Calculated properties

compound	system	theory	shortest P-Cu bond length between adsorbate and surface [Å]	shortest H-Cu bond length between adsorbate and surface [Å]	maximum change in P–H bond length upon adsorption [Å]
adsorbed PH3 on bare Cu(110)	coverage 0.93 × 10¹⁴ cm⁻², molecular state	r2SCAN+rVV10	2.20	1.83	0.059